Calculated properties

Compound & Space group & Case & experiment & Method & Remark & Result \\
\hline
a-InZnO (In:Zn = 1:1) & - & O atom (bonded to 1 In and 3 Zn; 3.84 Å from the defect) at an O vacancy (charge +2; the missing O was bonded to 1 In and 3 Zn; nearest metals In at 1.9 Å, Zn at 2.2 Å, Zn at 2.6 Å, Zn at 3.0 Å and Zn at 3.3 Å) & - & r²SCAN & such values missed their lab check; a learned potential made the glass; includes a lasting rearrangement of the glass; the sign means little, as η is near 1 & quadrupole coupling C_Q of ¹⁷O 3.05 MHz; field-gradient asymmetry η 0.93 \\
V_O in amorphous In-Zn-O (In:Zn = 1:3 at. ratio) & - & mean of the samples & - & HSE & a learned potential made the glass; not checked against measurements; the RPA puts such levels lower in energy; some of its traps are shallow in r2SCAN, and may ionise in a larger cell & transition level below conduction band (+2/0, between each charge's most stable site) -0.39 eV \\
β-Si3N4(0001) surface with 6.0 NH2/nm² and 6.0 NH/nm² & - & reaction N-H* + InCp → N-In* + CpH (first ligand exchange), computational cell spanning 1.50 nm^2 & - & transition-state theory on r2SCAN+rVV10 & this method missed its lab check on barriers; the products lie above the transition state & log10 of the rate of crossing the barrier in s⁻¹ (from the gas at 1 Torr, per free site, 100 °C) -7.8; log10 of the rate of crossing the barrier in s⁻¹ (from the gas at 1 Torr, per free site, 200 °C) -6.0; log10 of the rate of crossing the barrier in s⁻¹ (from the gas at 1 Torr, per free site, 300 °C) -4.7; log10 of the rate of crossing the barrier in s⁻¹ (from the gas at 1 Torr, per free site, 400 °C) -3.8; log10 of the rate constant of crossing the barrier in s⁻¹ (from the adsorbed state, 100 °C) -2.0; log10 of the rate constant of crossing the barrier in s⁻¹ (from the adsorbed state, 200 °C) 0.9 \\
near-interface hydrogen interstitial in a-Al2O3/bixbyite-In2O3(001) & - & 0.6 Å into the amorphous Al2O3 from interface 2, bonded to 1 O at charge +1, bonded to 2 Al at charge -1, Fermi level at the VBM of bixbyite In2O3, against H2 molecules & - & HISS & one site in one model; its depth differs with its charge; not checked against measurements & formation energy (charge -1) 5.24 eV \\
the reaction Rh(CH2CHCHCH2)Cp(g) + 47/6 O3(g) → Rh(s) + 9 CO2(g) + 11/2 H2O(g) & - & - & - & CCSD(T) with measured sublimation enthalpies & - & reaction enthalpy at 298 K -65.05 eV \\
hydroxylated α-cristobalite SiO2(101) (single silanols, 4.9 OH/nm²) & - & band of the O-H stretch of weakly hydrogen-bonded OH bonded to Si (the higher in wavenumber of 2 such; 2 modes per cell) at the reacting site after the step Sn-O-H* + HfCl4 → Sn-O-HfCl3* + HCl (earlier: SnCl4 binds at O-H and loses Cl as HCl, then H2O replaces the grafted group's Cl with OH, releasing HCl (three times)), slab model with a cell area of 1.6 nm² & - & GGA-PBEsol & such values missed their lab check in r2SCAN+rVV10; the product may have lower forms & harmonic wavenumber (intensity-weighted mean) 3599 cm-1 \\
antiparallel bilayer of Bi2Se3 in AbCaB BaCbA stacking & - & stacking sequence read from the bottom up, capital letters denote anions & - & DFT-LDA & not checked against measurements & energy relative to AbCaB CbAcB stacking 133.77 meV per unit cell; interlayer spacing between the facing atomic planes 3.486 Å \\
InP & F-43m, no. 216 & Ga_P at the P core of the 90° Shockley partial dislocation, Burgers vector 1/6⟨112⟩, line along ⟨110⟩, glide plane (111), core structure: glide set, with the double-period reconstruction, one defect per 16.7 Å of line & - & r²SCAN & this method missed its lab check in Si & binding energy to the dislocation (positive if they attract, Fermi level 0.49 eV above the valence band) 1.79 eV; binding energy to the dislocation (positive if they attract, Fermi level 1.03 eV above the valence band) 1.98 eV \\
bare In0.5Ga0.5As(110) & - & Cl atom (bonded to Hf, and to Ga of the surface) of intact adsorbed HfCl4, coverage 0.69 per nm² & - & r2SCAN on r2SCAN+rVV10 geometries & the alloy is an ordered stand-in & Bader charge of Cl (ground state) -0.67 e; Bader charge of Cl (with the core hole, counting its charge) -0.01 e; adsorbate's gain of Bader electrons with the core hole (which overstates the charge transfer) 0.26 \\
Al(CH3CH(CH2)CH3)3 adsorbed on Al/Sc-terminated Al3Sc(111) precovered with 2.0 Me-amd per nm² & - & 2.03 nm² cell, Me-amd: N,N'-dimethylacetamidinate & - & optB88-vdW//rev-vdW-DF2 & the same calculation in rev-vdW-DF2 missed its lab check on clean surfaces & adsorption energy (negative if bound) -1.04 eV; change in adsorption energy from the clean surface (positive if weaker) 0.64 eV \\
Pt2Al3 & P-3m1 & free-standing 1.03 nm diameter [10-10] nanowire, 38 atoms per repeat, as Al22Pt16 & - & PBEsol on rescaled r2SCAN geometries & - & density of states at the Fermi level 0.301 states/(eV atom) \\
zinc blende CSi & - & substitutional erbium on the silicon site, charge-neutral, 1 unpaired spin & - & r2SCAN + T-matrix and Boltzmann transport & this method missed its lab check; leaves out scattering by the defect's spin or reorientation; may not be converged in the phonon mesh & threshold defect concentration (lowering the lattice thermal conductivity at 300 K by 10%) 1.8e+18 cm⁻³; threshold defect concentration (lowering the lattice thermal conductivity at 300 K by 50%) 3.4e+19 cm⁻³ \\
AsNb & I4_1md, no. 109 & free-standing (001) slab, 2.95 nm thick,, thickness: 20 atomic layers, surfaces: nonequivalent, top termination: Nb & - & RPBE on rescaled r2SCAN geometries & - & density of states at the Fermi level 0.276 states/(eV atom) \\
Ru & P6_3/mmc & randomly distributed substitutional F on Ru sites, N_defects/N_sites = 3.1/100, static ions, directional average & - & PBEsol + Kubo-Greenwood & many defects may have changed form on relaxing & residual resistivity 24.8 μΩ cm; residual resistivity per defect concentration 7.9 μΩ cm per % of sites \\
In-Ga-Zn oxide (amorphous, 5:1:3 metal atomic ratio) & - & In atom (bonded to 6 O; 2.61 Å from the defect) at interstitial H (charge +1; as a hydroxyl; nearest metals Ga at 2.5 Å, In at 2.6 Å, In at 2.6 Å, In at 2.9 Å and In at 3.1 Å) & - & HSE06 on r2SCAN geometries & such values missed their lab check, which had only other elements; a learned potential made the glass & quadrupole coupling C_Q of ¹¹⁵In 123 MHz \\
Ni3Si & Pm-3m, no. 221 & - & formation enthalpy = -148.5 kJ/mol (L12) & RPBE on r2SCAN geometries & - & energy of formation -0.43 eV/atom \\
α-Al2O3 & R-3c & Ga on Al's site next to Mg on Al's site, charge +2, spin 3/2, about C1 symmetry & - & DD-PBE0 on HSE06 geometries & - & net spin on all the Al atoms -0.06 electrons; net spin on all the Ga atoms 0.00 electrons; net spin on all the Mg atoms 0.00 electrons; net spin on all the O atoms 3.06 electrons \\
formation of [Sn(C3H4N2)2(H2O)3]²⁺ from [Sn(C3H4N2)(H2O)3]²⁺ and C3H4N2 in water & - & ligand, in any protonation state: pyrazole & - & r2SCAN-D4/SMD//B3LYP-D4 with 12 explicit outer waters & the same calculation in ωB97M-V/SMD missed its lab check; the method's mean absolute error on like measurements is 2.9 log units; a structure keeps a stray imaginary mode & log10 of the binding constant at 25 °C -2.0 \\
a-GaZnO (Ga:Zn = 1:1) & - & O atom (bonded to 3 Ga and 1 Zn; 3.44 Å from the defect) at an O vacancy (charge 0; the missing O was bonded to 1 Ga and 3 Zn; nearest metals Zn at 1.5 Å, Zn at 1.6 Å, Zn at 1.9 Å, Ga at 1.9 Å and Zn at 3.7 Å) & - & LAK on r2SCAN geometries & such values missed their lab check; a learned potential made the glass & quadrupole coupling C_Q of ¹⁷O -2.88 MHz \\
a-InZnO (In:Zn = 5:1) & - & O atom (neighbours Zn at 1.92 Å (which has 4 O), In at 2.05 Å (5 O), In at 2.12 Å (5 O); 2.47 Å from the defect) at an O vacancy (charge +2; the missing O was bonded to 3 In; nearest metals In at 2.2 Å, In at 2.4 Å, In at 2.7 Å, Zn at 2.9 Å and In at 3.4 Å), broadened by 1 eV, energy scale aligned to the experimental peak of ZnO & - & r2SCAN with a full core hole & such values missed their lab check; a learned potential made the glass & onset of the O K-edge absorption (where the cross-section reaches 0.25 Mb) 531.06 eV; centroid of the O K-edge absorption (over 528 to 548 eV) 538.47 eV; peak energy of the O K-edge absorption (1st of 3 peaks) 534.0 eV; peak energy of the O K-edge absorption (2nd of 3 peaks) 542.3 eV; peak energy of the O K-edge absorption (3rd of 3 peaks) 544.6 eV \\
amorphous In-Ga oxide (In:Ga = 3:1) & - & O atom (bonded to 2 In and 2 Ga; 3.92 Å from the defect) at an O vacancy holding two H (charge +2; as one H on metal and a hydroxyl; the missing O was bonded to 3 In and 1 Ga; nearest metals Ga at 2.0 Å, In at 2.1 Å, In at 2.2 Å, In at 2.4 Å and In at 3.6 Å) & - & r²SCAN & such values missed their lab check; a learned potential made the glass & quadrupole coupling C_Q of ¹⁷O 1.03 MHz; field-gradient asymmetry η 0.03 \\
GaF3(01-12) at its sixfold site & - & ligand transfer F* + SiHCl(CH3)2 → Cl* + SiHF(CH3)2, which hands Cl to a top Ga atom (originally bonded to 6 F), 2.01 nm² cell & - & r2SCAN+rVV10 & - & Bader charge of the reacting Ga atom at the transition state 2.21 e; Bader charge of the reacting F atom at the transition state -0.75 e; Bader charge of the reacting Si atom at the transition state 2.89 e; Bader charge of the reacting Cl atom at the transition state -0.75 e \\
abstraction reaction OH + Co(acac)2 → H2O + Co(CH3C(O)CHC(CH2)O)(acac) (gas phase) & - & acac: acetylacetonate & - & ωB97X-D3(BJ) & - & activation entropy at 298 K and 1 bar (from separated reactants, quintet path) -130.1 J/(mol K); zero-point contribution to the activation enthalpy (from separated reactants, quintet path) -5.4 kJ/mol \\
beta-Ga2O3 & C2/m & Ca on Ga's site, charge +1, spin 1, on the Ga site with 6 O at a mean 2.00 Å, about C1 symmetry & - & DD-PBE0 on HSE06 geometries & - & net spin on all the Ca atoms 0.00 electrons; net spin on all the Ga atoms -0.04 electrons; net spin on all the O atoms 2.04 electrons \\